Calculated properties

niobium in Im-3m, #229, Nb-site Sc at the energy barrier top for 1/2[1-11] shear on (110) | r²SCAN | Bader charge of Sc (on the site nearest the fault plane): 1.27 e | distance from Sc to its nearest atom (on the site nearest the fault plane): 2.908 Å | Bader charge of Sc (far from the fault): 1.29 e | distance from Sc to its nearest atom (far from the fault): 2.937 Å | relaxation volume (far from the fault): 3.9 Å³
zinc-blende indium phosphide, interstitial hafnium atom, in the lowest form on its migration path | HSE06 (remark: the same calculation in r2SCAN missed its lab check) | isotropic principal value of the elastic dipole (positive if it expands the crystal) (charge +4, Fermi level at the valence band top): 16.5 eV
zinc selenide in F-43m, #216, selenium vacancy at the full screw dislocation, Burgers vector 1/2⟨110⟩, line along ⟨110⟩, lowest core structure found, one defect per 16.0 Å of line | r²SCAN (remark: not checked against measurements) | transition level above the bulk valence band (+2/0, at the core): 0.95 eV | transition level above the bulk valence band (+2/0, in the bulk): 1.04 eV
HZO in Pc, #7, nitrogen–scandium defect pair (N_O–Sc_Hf), polar orthorhombic phase, Hf and Zr in alternate (001) planes, charge +1, at a 3-fold site of O, C1 symmetry | r²SCAN | bond length N-O (at the defect): 1.400 Å | net spin moment: 1 μB
hydroxylated MgO(111), with 13.1 bridging OH per nm², after replacing 9.8 OH per nm² by Cl, removal of one surface atom as MgCl2(g), 0.92 nm² cell | RPBE//r2SCAN+rVV10 (remark: not checked against measurements; a rebuilt layer, which a real surface needn't reach; an upper bound) | removal energy (at the easiest site found, with any ligands taken from the surface): 1.95 eV
bare Si(001) slab with the (2×1) reconstruction, band of the bend of SiH bonded to C and two Si (mixed with the C-Si stretch of SiH2 bonded to C and Si; skeletal bend at C bonded to four Si; the highest in wavenumber of 3 such; one mode per cell) at the reacting site after the step Si2H6(g) → Si2H5* + H* (at the two atoms of one dimer (bare Si and bare C)), 2.4 nm² cell | PBEsol (remark: not checked against measurements; the product may have lower forms; rough, from few k-points) | infrared intensity (per cell, summed over both in-plane directions): 10 km/mol
reaction Sc(MeCp)3* → Sc(MeCp)2* + (MeCp)* on Al/Sc-terminated Al3Sc(111) precovered with 2.5 CH3CH(CH2)CH3 per nm², 2.03 nm² cell | RPBE//rev-vdW-DF2 (remark: the barrier may be too high, as the path starts above the reactants' lowest state; only an estimate, as no saddle converged; the reactant is unbound in this method, so this means little) | activation barrier from the adsorbed reactant: 2.23 eV
orthorhombic antimony selenide in Pnma, #62, interstitial silicon atom | DD-RSH-CAM (remark: a lower state may be missing; this method missed its lab check) | transition level above valence band (+4/+2): 0.42 eV | transition level below conduction band (+4/+2): 0.95 eV | transition level above valence band (+2/0): 1.35 eV | transition level below conduction band (+2/0): 0.03 eV